{"compound": "AgRhF4", "space_group": "Cmmm", "method": "optB88-vdW", "remark": "without LO-TO splitting", "highest zone-center phonon frequency [cm-1]": 509}
{"compound": "TiNiCuSi2", "space_group": "I-4m2", "method": "MACE-MPA-0 (machine-learned potential)", "remark": "without LO-TO splitting", "highest zone-center phonon frequency [cm-1]": 497}
{"compound": "NiCo5", "space_group": "P2/m", "method": "DFT-r2SCAN", "remark": "without LO-TO splitting", "highest zone-center phonon frequency [cm-1]": 280}
{"compound": "Pt2Mo-type MoNi2", "space_group": "Immm", "system": "biaxially strained by -3% in the (001) plane", "method": "PET-OMAD-S (machine-learned potential)", "remark": "without LO-TO splitting", "highest zone-center phonon frequency [cm-1]": 281}
{"compound": "Ba2Pt3", "space_group": "R-3m", "method": "DFT-PBEsol", "remark": "without LO-TO splitting", "highest zone-center phonon frequency [cm-1]": 199}
{"compound": "In2Al2PAs3", "space_group": "P-4m2", "system": "ε_biax = +2% in the (110) plane, all other strains zero", "method": "DFT-PBEsol", "remark": "without LO-TO splitting", "highest zone-center phonon frequency [cm-1]": 353}
{"compound": "YPd2Sn", "space_group": "Fm-3m", "system": "under 10 GPa pressure", "method": "DFT-r2SCAN", "remark": "without LO-TO splitting", "highest zone-center phonon frequency [cm-1]": 195}
{"compound": "Be2Zn2Se3Te", "space_group": "R3m", "method": "PET-MAD-S 1.6 (machine-learned potential)", "remark": "without LO-TO splitting", "highest zone-center phonon frequency [cm-1]": 551}
{"compound": "TaTi2Si3C6", "space_group": "P3m1", "method": "PET-MAD-S 1.6 (machine-learned potential)", "remark": "without LO-TO splitting", "highest zone-center phonon frequency [cm-1]": 833}
{"compound": "WRuAl", "space_group": "P3_112", "method": "SevenNet-l3i5 (machine-learned potential)", "remark": "without LO-TO splitting", "highest zone-center phonon frequency [cm-1]": 322}
{"compound": "Nb4B2SnTe", "space_group": "P-6m2", "method": "DFT-PBEsol", "remark": "without LO-TO splitting", "highest zone-center phonon frequency [cm-1]": 637}
{"compound": "Cs3AsS3", "space_group": "R3m", "method": "PET-MAD-S 1.6+D3(BJ) (machine-learned potential)", "remark": "without LO-TO splitting", "highest zone-center phonon frequency [cm-1]": 349}
{"compound": "Hg2CdTe3", "space_group": "Imm2", "method": "DFT-r2SCAN", "remark": "without LO-TO splitting", "highest zone-center phonon frequency [cm-1]": 145}
{"compound": "BeZn3Te4", "space_group": "R3m", "method": "MACE-MPA-0+D3(BJ) (machine-learned potential)", "remark": "without LO-TO splitting", "highest zone-center phonon frequency [cm-1]": 486}
{"compound": "alpha-PbO", "system": "ε_[100] = +1.6%, uniaxial", "method": "r2SCAN+rVV10", "remark": "without LO-TO splitting", "highest zone-center phonon frequency [cm-1]": 423}
{"compound": "RhPdCuAl", "space_group": "F-43m", "method": "optB88-vdW", "remark": "without LO-TO splitting", "highest zone-center phonon frequency [cm-1]": 265}